When the reaction of SiH(CH₃)₃ with HI to form SiI(CH₃)₃ and H₂ in the gas phase is calculated with CCSD(T)//ωB97X-D3(BJ), the reaction enthalpy at 298 K is -87.5 kJ/mol.
We ran CCSD(T)//ωB97X-D3(BJ) on the gas-phase reaction HfCpCl3 + C6H5OH → Hf(OC6H5)Cl3 + CpH (second reactant: a molecular model of a phenolic hydroxyl; surface modeled: an oxidised carbon mask, or a resist) (remark: not checked against measurements) and found that its reaction enthalpy at 298 K is 18.5 kJ/mol.
When the gas-phase ligand exchange SiCl4 + SiH2Cl2 → SiHCl3 + SiHCl3 is calculated with PW6B95-D3(BJ)//ωB97X-D3(BJ) (remark: not checked against measurements), the reaction enthalpy at 298 K is -7.2 kJ/mol.
When the gas-phase reaction Al(Me-amd)(C2H5)2 → Al(C2H5)2 + Me-amd (Me-amd: N,N'-dimethylacetamidinate) is calculated with ωB97M(2)//PBE0-D3(BJ) (remark: not checked against measurements), the reaction enthalpy at 298 K is 508.8 kJ/mol.
When the gas-phase reaction WOBr4 → WOBr3 + Br is calculated with r²SCAN+rVV10//PBE0-D3(BJ) (remark: not checked against measurements), the reaction enthalpy at 298 K is 229.7 kJ/mol.
When the gas-phase reaction SiCl2F2 → SiClF2 + Cl is calculated with rev-vdW-DF2//PBE0-D3(BJ), the reaction enthalpy at 298 K is 458.6 kJ/mol.
We ran PBE0-D3(BJ)//ωB97X-D3(BJ) on the gas-phase reaction between MoO₂I₂ and H₂ yielding the addition product MoH(O)(OH)I₂ (remark: not checked against measurements) and found that its reaction enthalpy at 298 K is 22.5 kJ/mol.
When the gas-phase formation of IrHF₅ and AlH₂F from IrF₆ and AlH₃ via ligand exchange is calculated with PBE0-D3(BJ)//ωB97X-D3(BJ) (remark: not checked against measurements; strong spin-orbit coupling is left out), the reaction enthalpy at 298 K is -194.5 kJ/mol.
When the gas-phase reaction Sb(OMe)3 + H2O → Sb(OH)(OMe)2 + MeOH is calculated with ωB97M(2)//PBE0-D3(BJ) (remark: not checked against measurements), the reaction enthalpy at 298 K is 0.5 kJ/mol.
When the reaction of IrF₆ with HI to form IrF₅I and HF in the gas phase is calculated with PBE0-D3(BJ)//ωB97X-D3(BJ) (remark: the same calculation in ωB97M-V missed its lab check on transition metals' reaction enthalpies; strong spin-orbit coupling is left out), the reaction enthalpy at 298 K is -74.8 kJ/mol.
We ran r²SCAN-D4//ωB97X-D3(BJ) (ωB97X-V for some structures) on the gas-phase reaction MoOF4 + Si(OH)(NH2)3 → MoO(OSi(NH2)3)F3 + HF (second reactant: a molecular model of a silanol on nitride; surface modeled: silicon nitride) (remark: not checked against measurements; the new group bends back onto the metal, which a surface may not allow) and found that its reaction enthalpy at 298 K is -38.3 kJ/mol.
We ran PBE0-D3(BJ) on the gas-phase reaction Sn(OiPr)2 → SnH(OiPr) + Me2CO (remark: not checked against measurements) and found that its reaction enthalpy at 298 K is 138.6 kJ/mol and its reaction entropy at 298 K and 1 bar is 180 J/(mol K).
We ran r²SCAN-D4//ωB97X-D3(BJ) (ωB97X-V for some structures) on the gas-phase silylation Ru(Me-amd)2(CO)2 + Si2H6 → Ru(Me-amd)(SiH3)(CO)2 + SiH3N(C(CH3)(NCH3))(CH3) (Me-amd: N,N'-dimethylacetamidinate) (remark: not checked against measurements) and found that its reaction enthalpy at 298 K is -38.6 kJ/mol.
We ran r²SCAN+rVV10//PBE0-D3(BJ) on the gas-phase reaction AlBr2Cl → AlBrCl + Br (remark: not checked against measurements) and found that its reaction enthalpy at 298 K is 403.5 kJ/mol.
When the gas-phase reaction HfCpCl3 + cyclo[NHSiH2NHSiH2] → Hf(cyclo[NSiH2NHSiH2])Cl3 + CpH (second reactant: a molecular model of a silazane ring of two Si; surface modeled: silicon nitride) is calculated with PBE0-D3(BJ)//ωB97X-D3(BJ) (remark: not checked against measurements; a structure keeps a stray imaginary mode), the reaction enthalpy at 298 K is 64.8 kJ/mol.
When the gas-phase reaction Rh(MeCp)(chd) → Rh(cyclo[CH2CHCHCHCHCH])(MeCp) + H (chd: 1,3-cyclohexadiene) is calculated with r²SCAN+rVV10//PBE0-D3(BJ) (remark: not checked against measurements), the reaction enthalpy at 298 K is 331.7 kJ/mol.